Computed values

| Compound | Case | Theory | Remark | Area-normalised count of contacts from film oxygen to electrode silicon [per nm²] | d_min(O_film–Si_electrode) [angstrom] | Average length of interfacial contacts between O atoms of the film and Si atoms of the electrode [angstrom] | Area-normalised count of contacts from film hafnium to electrode silicon [per nm²] | d_min(Hf_film–Si_electrode) [angstrom] | Average length of interfacial contacts between Hf atoms of the film and Si atoms of the electrode [angstrom] |
|---|---|---|---|---|---|---|---|---|---|
| Pca2_1 Hf0.5Zr0.5O2(001) ferroelectric capacitor with Si-terminated CoSi2(001) electrodes under short-circuit boundary conditions | 8 cation planes thick, ordered alloy, fluorite-type CoSi2 strained to fit the film, abrupt single-domain model, polarization counted from cubic fluorite, with 1/2 O removed for each outermost cation at its top interface, polarized away from the top interface, at the interface that the polarization points away from | r²SCAN+rVV10 | not checked against measurements; the electrode is strained by up to 5.1% | 3.8 | 1.67 | 1.67 | 15.1 | 3.01 | 3.20 |